Simulation summary

formula, symmetry, method, result
monoclinic TaW3B4, Cm, r²SCAN, average nearest-neighbor distance around W (CN = 7) 2.370 Å; average nearest-neighbor distance around Ta (CN = 7) 2.383 Å
Fe3WB4, Pc, r²SCAN, average nearest-neighbor distance around W (CN = 7) 2.245 Å; average nearest-neighbor distance around Fe (CN = 7) 2.224 Å